Computed values

compound & space group & case & theory & remark & result \\
\hline
half-Heusler titanium nickel tin & - & biaxially strained by +1.5% in the (001) plane & SevenNet-0+D3(BJ) (machine-learned potential) & - & strain-induced change in total energy 4.292 meV per atom; mean in-plane normal stress in the tension-positive convention 2.717 GPa \\
FeCo & Pmm2, No. 25 & biaxially strained by -3% in the (001) plane & PBEsol & doubtful & strain-induced change in total energy 29.16 meV per atom \\
brookite titania & Pbca, No. 61 & biaxially strained by -1.5% in the (001) plane & PET-OMat-S (machine-learned potential) & - & strain-induced change in total energy 5.025 meV per atom; mean in-plane normal stress in the tension-positive convention -4.827 GPa \\
TaNb3P4 & Pmm2 & +1.2% biaxial strain in the (010) plane & MACE-MPA-0 (machine-learned potential) & - & strain-induced change in total energy 4.989 meV per atom; mean in-plane normal stress in the tension-positive convention 4.197 GPa \\